Relaxed structures from a DFT study of Cr on Ga's site at the As core of the perfect 60° dislocation in GaAs (F-43m)

They can include metastable forms and reference structures, such as a clean host or a free molecule. Learned potentials proposed many of the starting structures, and made any amorphous part.

The defect in the dipole's cell (As288CrGa287, charge -1, net moment 4 μB), relaxed in r2SCAN:
576
Lattice="18.9511 -19.7375 -0.8986 22.6495 19.7375 0.508 0 0 16.0337" pbc="T T T"
As 24.826 -0.433 -0.226
As 23.019 -3.711 0.014
Ga 18.339 -2.882 0
Ga 25.323 -2.87 0.016
Ga 23.186 -6.175 0.141
As 16.105 -3.76 0.088
As 20.632 -16.864 0.207
Ga 23.011 -16.031 0.2
As 23.194 -13.564 0.231
Ga 25.565 -12.776 0.244
As 25.614 -10.279 0.228
Ga 20.935 -9.457 0.22
As 20.88 -6.996 0.162
As 27.96 -6.914 0.206
Ga 16.273 -6.197 0.221
As 30.338 -3.431 0.189
Ga 16.122 -16.037 0.266
As 16.279 -13.583 0.324
Ga 18.585 -12.744 0.262
As 18.629 -10.289 0.264
Ga 27.959 -9.435 0.267
Ga 30.302 -5.989 0.272
Ga 14.074 -9.48 0.383
As 14.016 -7.06 0.388
Ga 11.646 -3.011 0.412
As 11.131 -0.642 0.389
As 11.789 -10.289 0.509
Ga 32.875 -2.737 0.494
Ga 9.477 -6.369 0.618
As 7.164 -7.051 0.722
As 9.474 -3.99 0.742
As 40.42 -0.438 0.661
As 33.501 -0.316 0.737
Ga 35.912 0.446 0.692
As 36.46 2.868 0.836
Ga 5.156 -2.87 0.872
Ga 1.191 0.439 1.044
Ga 32.139 3.972 1.007
Ga 34.448 7.044 0.959
As 5.667 -0.461 1.063
Ga 8.059 0.335 1.05
As 8.734 2.696 1.094
As 29.903 3.112 1.144
As 32.134 6.36 1.059
As 11.325 5.994 1.229
Ga 27.562 7.077 1.239
Ga 29.816 10.281 1.162
Ga 13.612 6.937 1.325
As 13.668 9.462 1.273
As 27.524 9.496 1.256
Ga 16.003 10.281 1.348
Ga 22.971 10.279 1.35
Ga 25.328 13.584 1.338
Cr 11.267 3.38 1.355
Ga 25.446 3.744 1.413
As 18.406 6.149 1.409
As 25.315 6.188 1.353
Ga 20.708 6.98 1.404
As 20.669 9.442 1.375
As 23.025 12.734 1.378
As 16.068 12.769 1.353
Ga 18.425 13.561 1.395
As 25.492 16.032 1.416
As 16.27 2.833 1.477
As 23.214 2.86 1.506
Ga 18.561 3.681 1.497
As 18.62 16.024 1.457
Ga 20.994 16.864 1.464
As 14.449 -0.553 1.562
Ga 16.673 0.384 1.673
Ga 23.621 0.421 1.735
As 21.368 -0.443 1.754
As 28.275 -0.355 1.775
As 19.523 -3.72 2.027
Ga 21.798 -2.884 1.988
As 26.606 -3.655 2.065
Ga 14.936 -2.929 2.073
Ga 28.95 -2.769 2.122
Ga 30.269 0.907 2.069
Ga 19.532 -16.025 2.221
Ga 22.047 -12.74 2.236
As 22.099 -10.273 2.226
Ga 24.432 -9.459 2.221
As 17.426 -7.017 2.226
As 24.393 -6.98 2.161
Ga 19.704 -6.174 2.158
Ga 26.719 -6.136 2.187
As 17.196 -16.885 2.258
As 19.713 -13.567 2.26
Ga 15.186 -12.73 2.343
As 29.119 -10.306 2.294
Ga 17.49 -9.462 2.273
As 31.477 -6.881 2.308
As 15.204 -10.296 2.372
Ga 12.873 -6.261 2.409
As 12.752 -3.852 2.396
Ga 10.642 -9.52 2.536
Ga 33.854 -6.12 2.453
As 34.014 -3.634 2.505
As 10.617 -7.123 2.595
Ga 36.449 -2.862 2.568
As 36.967 -0.431 2.685
Ga 39.349 0.42 2.676
Ga 6.077 -6.205 2.751
As 6.163 -3.776 2.848
Ga 8.467 -3.083 2.787
Ga 32.571 0.732 2.786
Ga 35.464 3.79 2.861
As 35.543 6.212 2.941
As 2.259 -0.419 3.044
As 33.172 3.087 2.98
As 9.059 -0.718 3.063
Ga 4.637 0.431 3.074
As 5.176 2.857 3.107
Ga 7.626 3.597 3.097
As 7.773 6.099 3.148
Ga 30.998 7.118 3.087
As 30.967 9.518 3.144
Ga 28.761 3.907 3.166
As 28.719 6.313 3.226
Ga 10.163 6.898 3.187
As 12.771 2.663 3.292
As 14.879 6.115 3.343
As 24.114 9.457 3.346
Ga 12.49 10.322 3.253
Ga 26.395 10.307 3.276
As 26.428 12.742 3.325
As 26.599 2.915 3.423
As 21.884 6.16 3.413
Ga 17.196 6.962 3.396
Ga 24.161 7.008 3.361
As 17.181 9.444 3.359
Ga 19.506 10.262 3.38
As 19.571 12.729 3.397
Ga 21.899 13.563 3.393
Ga 24.428 16.887 3.438
Ga 13.2 0.242 3.48
As 19.775 2.856 3.528
Ga 15.022 3.619 3.461
Ga 22.044 3.703 3.496
As 22.093 16.021 3.458
As 17.906 -0.45 3.725
Ga 20.162 0.409 3.718
Ga 27.044 0.499 3.726
As 24.825 -0.433 3.783
As 23.019 -3.711 4.023
Ga 18.339 -2.882 4.01
Ga 25.323 -2.87 4.025
Ga 23.186 -6.175 4.149
As 16.104 -3.759 4.096
As 20.635 -16.864 4.218
Ga 23.015 -16.03 4.215
As 23.196 -13.563 4.24
Ga 25.569 -12.779 4.244
As 25.614 -10.282 4.235
Ga 20.935 -9.456 4.228
As 20.879 -6.995 4.171
As 27.96 -6.917 4.216
Ga 16.273 -6.196 4.23
As 30.337 -3.432 4.198
Ga 16.122 -16.036 4.275
As 16.279 -13.583 4.333
Ga 18.585 -12.743 4.271
As 18.629 -10.288 4.273
Ga 27.958 -9.439 4.277
Ga 30.301 -5.991 4.281
Ga 14.073 -9.479 4.391
As 14.015 -7.059 4.395
Ga 11.646 -3.01 4.421
As 11.147 -0.638 4.38
As 11.789 -10.288 4.517
Ga 32.874 -2.738 4.502
Ga 9.477 -6.365 4.626
As 7.164 -7.049 4.731
As 9.473 -3.985 4.748
As 40.42 -0.439 4.671
As 33.5 -0.316 4.746
Ga 35.911 0.446 4.701
As 36.46 2.868 4.845
Ga 5.174 -2.856 4.878
Ga 32.138 3.972 5.015
Ga 34.447 7.045 4.967
As 5.718 -0.443 5.07
Ga 8.157 0.333 5.053
Ga 1.192 0.438 5.055
As 8.834 2.745 5.114
As 32.133 6.36 5.067
As 29.903 3.112 5.152
Ga 11.41 3.432 5.228
As 11.323 5.995 5.235
Ga 27.563 7.077 5.248
Ga 29.816 10.283 5.17
Ga 13.657 6.912 5.323
As 13.659 9.441 5.279
As 27.524 9.496 5.264
Ga 25.333 13.589 5.346
Ga 25.447 3.744 5.422
As 18.408 6.151 5.415
As 25.315 6.189 5.361
Ga 20.711 6.982 5.412
As 20.671 9.444 5.383
Ga 16 10.268 5.354
Ga 22.974 10.281 5.358
As 23.029 12.738 5.387
As 16.063 12.759 5.361
Ga 18.422 13.555 5.404
As 25.505 16.039 5.424
As 16.291 2.83 5.497
As 23.215 2.861 5.517
Ga 18.577 3.685 5.516
As 18.618 16.02 5.466
Ga 20.993 16.862 5.473
As 14.471 -0.561 5.584
Ga 16.694 0.383 5.69
Ga 23.622 0.422 5.744
As 21.369 -0.443 5.764
As 28.275 -0.356 5.782
As 19.524 -3.72 6.035
Ga 21.798 -2.884 5.997
As 26.606 -3.657 6.074
Ga 14.944 -2.94 6.09
Ga 28.949 -2.77 6.131
Ga 30.268 0.906 6.076
Ga 19.534 -16.025 6.23
Ga 22.049 -12.739 6.245
As 22.099 -10.272 6.235
Ga 24.432 -9.461 6.229
As 17.425 -7.016 6.235
As 24.394 -6.982 6.169
Ga 19.703 -6.173 6.167
Ga 26.719 -6.138 6.196
As 17.196 -16.885 6.266
As 19.715 -13.567 6.268
As 29.123 -10.327 6.298
Ga 17.489 -9.461 6.281
As 31.476 -6.89 6.315
Ga 15.185 -12.729 6.351
As 15.203 -10.295 6.38
Ga 12.873 -6.263 6.417
As 12.753 -3.852 6.403
Ga 10.642 -9.519 6.545
Ga 33.852 -6.125 6.461
As 34.012 -3.638 6.513
As 10.616 -7.122 6.603
Ga 36.448 -2.864 6.576
As 36.966 -0.433 6.694
Ga 39.349 0.419 6.684
Ga 6.077 -6.204 6.759
Ga 8.466 -3.091 6.795
Ga 32.569 0.732 6.794
As 6.162 -3.775 6.858
Ga 35.461 3.79 6.868
As 35.542 6.212 6.949
As 2.273 -0.418 7.049
As 33.17 3.087 6.988
As 9.056 -0.724 7.092
Ga 4.658 0.433 7.073
As 5.212 2.859 7.106
Ga 7.673 3.61 7.124
Ga 30.998 7.118 7.095
Ga 28.762 3.907 7.174
As 7.769 6.104 7.161
As 28.72 6.314 7.234
Ga 10.153 6.872 7.227
As 30.967 9.518 7.152
As 12.679 2.702 7.322
Ga 12.49 10.311 7.263
Ga 26.395 10.308 7.285
As 26.428 12.742 7.333
Ga 13.157 0.234 7.449
As 26.6 2.916 7.432
Ga 15 3.629 7.441
As 14.882 6.117 7.362
As 21.885 6.16 7.421
Ga 17.207 6.961 7.406
Ga 24.162 7.008 7.37
As 17.18 9.441 7.369
As 24.115 9.457 7.355
Ga 19.507 10.261 7.388
As 19.571 12.728 7.405
Ga 21.9 13.563 7.401
Ga 24.434 16.888 7.444
As 19.782 2.856 7.543
Ga 22.049 3.704 7.509
As 22.097 16.021 7.466
As 17.911 -0.45 7.742
Ga 20.168 0.408 7.73
Ga 27.045 0.5 7.734
As 24.826 -0.432 7.791
As 23.02 -3.711 8.03
Ga 18.343 -2.883 8.02
Ga 25.323 -2.869 8.033
As 16.108 -3.76 8.111
As 20.647 -16.863 8.221
Ga 23.034 -16.033 8.216
As 23.197 -13.564 8.248
As 25.613 -10.282 8.244
Ga 20.934 -9.455 8.236
As 20.879 -6.995 8.178
As 27.961 -6.926 8.222
Ga 16.274 -6.198 8.241
Ga 23.186 -6.176 8.157
As 30.336 -3.437 8.206
Ga 16.118 -16.036 8.281
As 16.278 -13.582 8.34
Ga 25.567 -12.777 8.264
Ga 18.585 -12.743 8.278
As 18.628 -10.287 8.28
Ga 27.961 -9.451 8.285
Ga 30.301 -5.997 8.288
Ga 14.074 -9.479 8.4
As 14.016 -7.059 8.404
Ga 11.649 -3.02 8.43
As 11.142 -0.647 8.4
As 11.789 -10.288 8.525
Ga 32.873 -2.74 8.51
Ga 9.478 -6.367 8.635
As 7.164 -7.049 8.739
As 40.425 -0.439 8.677
Ga 35.909 0.445 8.708
As 9.472 -3.985 8.759
As 33.498 -0.318 8.754
Ga 5.173 -2.856 8.889
As 36.456 2.867 8.852
Ga 32.139 3.972 9.024
Ga 34.447 7.045 8.975
As 5.712 -0.441 9.083
Ga 8.145 0.328 9.079
Ga 1.2 0.439 9.059
As 32.134 6.36 9.075
As 8.828 2.741 9.151
As 29.903 3.113 9.161
Ga 29.817 10.283 9.179
Ga 11.368 3.443 9.296
As 11.32 5.996 9.268
Ga 13.657 6.913 9.345
Ga 27.564 7.078 9.256
As 13.658 9.439 9.292
As 27.525 9.497 9.273
Ga 25.45 3.745 9.432
As 18.407 6.15 9.427
As 25.316 6.189 9.37
Ga 20.711 6.98 9.421
As 20.669 9.443 9.392
Ga 16.001 10.266 9.365
Ga 22.973 10.281 9.367
As 23.028 12.737 9.395
As 16.063 12.757 9.37
Ga 18.422 13.554 9.412
Ga 25.333 13.589 9.354
As 25.504 16.039 9.433
As 16.257 2.831 9.494
As 23.219 2.86 9.527
Ga 18.558 3.683 9.516
As 18.619 16.019 9.473
Ga 20.995 16.862 9.48
As 14.45 -0.544 9.578
Ga 16.68 0.383 9.695
As 21.372 -0.444 9.774
As 28.276 -0.356 9.79
Ga 23.625 0.421 9.754
As 19.526 -3.721 10.045
Ga 21.801 -2.885 10.006
As 26.606 -3.655 10.079
Ga 14.935 -2.93 10.094
Ga 28.95 -2.77 10.138
Ga 30.269 0.907 10.085
Ga 19.529 -16.025 10.228
As 22.098 -10.271 10.241
Ga 24.431 -9.459 10.239
As 17.427 -7.019 10.244
As 24.394 -6.981 10.176
Ga 19.705 -6.175 10.176
Ga 26.719 -6.136 10.199
As 17.193 -16.885 10.269
As 19.714 -13.567 10.273
Ga 22.047 -12.738 10.252
As 29.121 -10.325 10.312
Ga 17.49 -9.463 10.29
As 31.476 -6.89 10.324
Ga 15.185 -12.73 10.359
As 15.204 -10.297 10.388
Ga 12.875 -6.264 10.427
As 12.752 -3.853 10.416
Ga 33.852 -6.125 10.47
As 34.012 -3.638 10.52
Ga 10.643 -9.52 10.553
As 10.617 -7.123 10.611
Ga 36.448 -2.864 10.583
As 36.965 -0.433 10.7
Ga 39.348 0.419 10.688
Ga 6.076 -6.206 10.768
Ga 8.464 -3.093 10.807
Ga 32.57 0.732 10.802
As 6.16 -3.776 10.869
Ga 35.462 3.79 10.877
As 33.171 3.088 10.996
As 35.542 6.212 10.958
As 9.048 -0.727 11.113
As 2.27 -0.418 11.057
Ga 4.652 0.434 11.088
As 5.205 2.86 11.12
Ga 30.999 7.118 11.103
Ga 7.666 3.611 11.16
Ga 28.763 3.907 11.183
As 7.766 6.106 11.179
As 28.72 6.314 11.243
As 30.968 9.518 11.16
Ga 10.15 6.875 11.262
Ga 12.489 10.312 11.277
Ga 26.395 10.307 11.293
As 26.427 12.742 11.342
As 12.67 2.704 11.36
As 26.602 2.915 11.441
As 14.879 6.118 11.379
As 21.884 6.159 11.43
Ga 17.205 6.961 11.418
Ga 24.161 7.007 11.378
As 17.179 9.441 11.379
As 24.114 9.456 11.363
Ga 19.506 10.261 11.397
As 19.571 12.728 11.414
Ga 21.899 13.563 11.409
Ga 13.155 0.235 11.467
As 19.772 2.855 11.544
Ga 14.992 3.629 11.459
Ga 22.043 3.703 11.512
As 22.096 16.02 11.474
Ga 24.432 16.888 11.453
As 17.904 -0.449 11.746
Ga 20.162 0.408 11.735
Ga 27.046 0.499 11.743
As 24.828 -0.434 11.8
As 23.021 -3.712 12.039
Ga 18.34 -2.882 12.027
Ga 25.325 -2.871 12.041
As 16.105 -3.759 12.113
As 20.626 -16.864 12.223
Ga 23.001 -16.029 12.214
Ga 20.935 -9.457 12.245
As 20.88 -6.996 12.187
As 27.959 -6.912 12.226
Ga 16.274 -6.198 12.247
Ga 23.187 -6.176 12.166
As 30.337 -3.431 12.213
Ga 16.122 -16.037 12.289
As 16.279 -13.583 12.348
As 23.193 -13.562 12.255
Ga 25.565 -12.774 12.283
Ga 18.585 -12.745 12.286
As 18.63 -10.289 12.289
As 25.612 -10.278 12.252
Ga 27.956 -9.431 12.292
Ga 30.302 -5.989 12.295
Ga 14.074 -9.481 12.408
As 14.017 -7.061 12.412
Ga 11.646 -3.02 12.444
As 11.138 -0.647 12.416
As 11.789 -10.289 12.534
Ga 32.875 -2.737 12.518
Ga 9.477 -6.37 12.644
As 7.164 -7.051 12.748
As 40.418 -0.439 12.683
Ga 35.912 0.446 12.716
As 9.471 -3.99 12.769
As 33.501 -0.316 12.762
Ga 5.171 -2.857 12.899
As 36.46 2.868 12.86
Ga 32.139 3.972 13.033
Ga 34.448 7.044 12.984
As 5.709 -0.444 13.094
Ga 8.142 0.334 13.101
Ga 1.189 0.438 13.063
As 32.134 6.36 13.084
As 8.817 2.746 13.182
As 29.904 3.113 13.17
Ga 29.816 10.281 13.187
As 11.315 6 13.297
Ga 27.563 7.077 13.265
As 13.657 9.442 13.304
As 27.524 9.496 13.281
Ga 11.384 3.438 13.369
Ga 25.447 3.743 13.438
As 18.406 6.151 13.437
As 25.315 6.188 13.378
Ga 13.651 6.913 13.366
Ga 20.709 6.98 13.43
As 20.67 9.443 13.401
Ga 15.999 10.268 13.376
Ga 22.973 10.28 13.375
As 23.027 12.737 13.403
As 16.063 12.759 13.379
Ga 18.422 13.555 13.421
Ga 25.332 13.588 13.363
As 25.502 16.038 13.442
As 16.262 2.833 13.504
As 23.215 2.859 13.531
Ga 18.558 3.683 13.522
As 18.617 16.02 13.481
Ga 20.992 16.861 13.487
As 14.45 -0.551 13.588
Ga 16.675 0.384 13.702
As 21.369 -0.444 13.78
As 28.276 -0.356 13.8
Ga 23.622 0.42 13.76
Ga 21.799 -2.884 14.013
As 19.525 -3.721 14.052
As 26.607 -3.655 14.089
Ga 14.937 -2.933 14.1
Ga 28.951 -2.769 14.147
Ga 30.27 0.907 14.094
Ga 19.532 -16.026 14.242
Ga 24.432 -9.458 14.248
As 24.394 -6.98 14.186
Ga 19.704 -6.175 14.184
Ga 26.72 -6.135 14.21
As 17.195 -16.885 14.281
As 19.713 -13.568 14.283
Ga 22.046 -12.74 14.262
As 22.099 -10.273 14.251
As 29.116 -10.297 14.308
Ga 17.49 -9.463 14.298
As 17.427 -7.018 14.251
As 31.478 -6.879 14.33
Ga 15.186 -12.73 14.368
As 15.204 -10.297 14.397
Ga 12.875 -6.266 14.434
As 12.754 -3.856 14.424
Ga 33.854 -6.119 14.478
As 34.014 -3.633 14.529
Ga 10.643 -9.52 14.562
As 10.617 -7.124 14.62
Ga 36.449 -2.861 14.592
As 36.967 -0.431 14.709
Ga 39.349 0.42 14.699
Ga 6.075 -6.209 14.776
Ga 8.461 -3.096 14.816
Ga 32.572 0.732 14.811
As 6.157 -3.781 14.877
Ga 35.464 3.79 14.885
As 33.173 3.087 15.005
As 35.543 6.212 14.966
As 9.034 -0.734 15.129
As 2.254 -0.42 15.063
Ga 4.629 0.431 15.087
As 5.156 2.859 15.11
Ga 30.998 7.117 15.112
Ga 7.592 3.603 15.168
Ga 28.762 3.907 15.191
As 7.77 6.104 15.185
As 30.967 9.517 15.169
As 28.72 6.313 15.251
Ga 10.157 6.912 15.293
Ga 12.488 10.326 15.285
Ga 26.394 10.306 15.301
As 12.686 2.702 15.434
As 26.6 2.915 15.449
As 14.876 6.121 15.395
As 21.884 6.159 15.438
Ga 17.197 6.961 15.427
Ga 24.16 7.007 15.386
As 17.18 9.443 15.388
As 24.113 9.455 15.372
Ga 19.506 10.262 15.405
As 19.571 12.729 15.422
As 26.425 12.74 15.35
Ga 21.898 13.562 15.417
Ga 13.151 0.252 15.467
Ga 14.982 3.625 15.465
Ga 22.043 3.703 15.52
As 22.092 16.02 15.482
Ga 24.427 16.886 15.46
As 19.774 2.856 15.551
Ga 20.161 0.408 15.742
As 17.904 -0.45 15.752
Ga 27.044 0.499 15.751
